- clean Si(001)-2×1, calculated in a cell of four dimers, neutral Ge atom on Si's site, cell area 1.18 nm²: r2SCAN+rVV10 Hirshfeld charge of the Ge atom (in the top atomic layer) -0.06 e, Hirshfeld charge of the Ge atom (in the second atomic layer) -0.01 e, Hirshfeld charge of the Ge atom (in the third atomic layer (between the dimer rows)) 0.00 e, Hirshfeld charge of the Ge atom (in the third atomic layer (under a dimer row)) -0.01 e, Hirshfeld charge of the Ge atom (in the fourth atomic layer (between the dimer rows)) -0.01 e, Hirshfeld charge of the Ge atom (in the fourth atomic layer (under a dimer row)) -0.03 e